DFT results

When a neutral H interstitial in CrCo4 (C2/m) (30-atom cell, Co-rich) is calculated with r2SCAN+rVV10 (remark: doubtful: it includes the strain energy of another functional's geometry), the formation energy E_f is 0.0 eV.
When a neutral N vacancy in W2N (P63/mmc) (24-atom cell, W-rich) is calculated with r2SCAN+SOC (remark: doubtful: it includes the strain energy of another functional's geometry), the formation energy E_f is 2.6 eV.
When a neutral vacant indium site in Pt₅InBi intermetallic (P4/mmm, no. 123) (28-atom supercell, elemental reference states) is calculated with HSE06 (remark: doubtful: it includes the strain energy of another functional's geometry), the formation energy E_f is 3.2 eV.
We ran r2SCAN on a neutral vacant phosphorus site (5-fold site) in Y₂Ni₄CuP₃ (yttrium nickel copper phosphide) (P4̄m2, no. 115) (40-atom supercell, elemental reference states) and found that its formation energy E_f is 2.8 eV.
When a neutral vacant sulfur site (4-fold site) in Sc₃S₄ (scandium sulfide) (I4/mmm, no. 139) (35-atom host supercell, Sc-rich regime) is calculated with PET-OMAD-S (machine-learned potential), the formation energy E_f is 0.2 eV.
When neutral copper on the zinc site (5-fold site) in Ca₂Cu₄Zn₃Al intermetallic (P4̄m2, no. 115) (30-atom supercell, elemental reference states) is calculated with HSE06 (remark: doubtful: it includes the strain energy of another functional's geometry), the formation energy E_f is 0.3 eV.
We ran r2SCAN on a neutral O vacancy (site 1 of 4) in BaThP2O8 (C2/c) (48-atom cell, from the pure elements) and found that its formation energy E_f is 4.9 eV.
We ran r2SCAN on a neutral O interstitial in KMo6S8 (R-3) (30-atom cell, from the pure elements) and found that its formation energy E_f is -0.6 eV.